BS5Sc6 (space group C2/m) by r²SCAN → shear elastic modulus 71.5 GPa, elastic modulus 174 GPa, Poisson ratio (ν) 0.21, calculated density 3.51 g/cm^3, bulk modulus under hydrostatic loading 102 GPa, universal anisotropy index (5G_V/GR + KV/KR − 6) 0.25